Task: estimate the SevenNet-l3i5 (machine-learned potential) result for Ti2WMoC4 [C2/m].
Answer: cell volume per atom 10.3 Å^3/atom

Task: estimate the PET-OMat-S (machine-learned potential) result for InCuHfSeS2 [P21/m].
Answer: formation energy -0.89 eV atom⁻¹

Q: What does r2SCAN give for a neutral vacant Br site in Cs$_2$MoBr$_6$ [Fm$\bar{3}$m] (36-site supercell, all Δμ = 0 relative to the elemental phases)?
A: The formation enthalpy is 1.26 eV.

Q: What does HSE06 give for Zr2Pt2AlBi [No. 43]?
A: The calculated largest eigenvalue gap in the neighborhood of the Fermi level is 1.291 eV and the calculated occupied-unoccupied gap is 1.291 eV.